DFT (r2SCAN) predicts that Ru substituting for Nb (7-fold site) in Nb5Se4 in I4/m (1 in 15) has an electronic DOS in a window of about ±0.4 eV centered on the Fermi energy of 0.550 states/eV per atom. DFT (PBEsol) gives a neutral vacancy on the Sb sublattice (site 3 of 3) in tetragonal La2MnRh3Sb4 in P-4m2 (30 atoms/cell) an electronic DOS in a window of about ±0.4 eV centered on the Fermi energy of 0.602 states/eV per atom, a spin polarization P close to the Fermi level of -0.75 %, a net spin magnetization integrated over the cell of 11.44 μB and a maximum local spin moment of 3.632 μB. DFT (r2SCAN) gives Sb substituting for Si in Ir2AuSi2 in I4/mmm (1 in 18) an electronic DOS in a window of about ±0.4 eV centered on the Fermi energy of 0.184 states/eV per atom. DFT (PBEsol) gives a P atom occupying an As lattice site in tetragonal Sc5As4S in I4/m (1 out of 16) an electronic DOS in a window of about ±0.4 eV centered on the Fermi energy of 0.239 states/eV per atom. hybrid DFT (HSE06) gives NbMo3 in Immm an electronic DOS in a window of about ±0.4 eV centered on the Fermi energy of 0.399 states/eV per atom. r2SCAN+SOC predicts that tetragonal V3Sn in P4/mmm has an electronic DOS in a window of about ±0.4 eV centered on the Fermi energy of 0.866 states/eV per atom. DFT (r2SCAN) gives a neutral Pd-on-Ge antisite in Sr2Pd3Ge in R-3m (24-atom cell) an electronic DOS in a window of about ±0.4 eV centered on the Fermi energy of 0.346 states/eV per atom. hybrid DFT (HSE06) predicts that a neutral vacancy on the Ru sublattice (8-fold site) in rhombohedral Sc4Ru3Ga in R-3m (32 atoms/cell) has an electronic DOS in a window of about ±0.4 eV centered on the Fermi energy of 0.451 states/eV per atom. HSEsol predicts that tetragonal Y8Ge5S in I-4 has an electronic DOS in a window of about ±0.4 eV centered on the Fermi energy of 0.613 states/eV per atom. hybrid DFT (HSE06) gives HfW3C4 in P-1 an electronic DOS in a window of about ±0.4 eV centered on the Fermi energy of 0.281 states/eV per atom. N12 predicts that monoclinic Ni5As in C2/m has an electronic DOS in a window of about ±0.4 eV centered on the Fermi energy of 1.267 states/eV per atom. DFT (r2SCAN) gives a Mg atom occupying a Sn lattice site in tetragonal RuSn2 in I4/mcm (1 out of 16) an electronic DOS in a window of about ±0.4 eV centered on the Fermi energy of 0.646 states/eV per atom.